Calculated properties

When Ir diffusion along the [1-210] symmetric tilt boundary with a (10-12) boundary plane in hcp Ru is calculated with PBEsol (remark: the same calculation in r2SCAN missed its lab check), the E_segr vs the solute in its ground-state site in bulk Ru (<0 = bound) is 0.03 eV.